Calculated properties

In4NP3 (Pmm2), neutral N vacancy, 32-atom cell, from the pure elements by DFT-r2SCAN => formation energy 1.0 eV
Zn6SSe2Te3 (P3m1), neutral Zn self-interstitial (Zn_i), vs. pure elements, 36 atoms/cell by MACE-MPA-0 (machine-learned potential) => formation energy 1.7 eV